Computed values

CsBa<sub>2</sub>PBr<sub>2</sub> (P-6m2); PBEsol+D3(BJ) (remark: doubtful); orientationally averaged effective hole mass (harmonic average) 2.844 m_e
Sr<sub>3</sub>HfTi<sub>2</sub>O<sub>9</sub> (P4/mmm), at 16 GPa; DFT (PBE) (remark: doubtful); orientationally averaged effective hole mass (harmonic average) 1.247 m_e